Simulation summary

1. Ge2IrNiSi2Zr4 (space group Cm, monoclinic): DFT-LDA DOS within ~0.2 eV of EF 0.513 states/eV per atom
2. AuMg3Rh4 (space group I41/amd, tetragonal), at 2.5 GPa: r²SCAN volume change -1.589 %
3. Ni5PTl (space group P4/mmm, tetragonal): OFR2 volume 12.3 Å3/atom
4. SSeSnZn (space group P63mc, hexagonal): vdW-DF-C09 CBM effective mass 0.73 m_e
5. LiAg6Al (space group P4/mmm): r²SCAN volume 16.6 Å3/atom
6. MoNi3 (space group P63/mmc): PBEsol+SOC DOS within ~0.2 eV of EF 1.044 states/eV per atom
7. Ir2Sc2Zn (space group Immm, orthorhombic): PET-OMat-S (machine-learned potential) lowest optical phonon frequency at Γ (imaginary shown as negative) 92.54 cm-1
8. C10H3Br2Cl2IN2 (space group P1, triclinic), at 1 GPa: HISS theoretical Eg^dir 4.380 eV, directionally averaged hole effective mass (harmonic mean) 4.942 m_e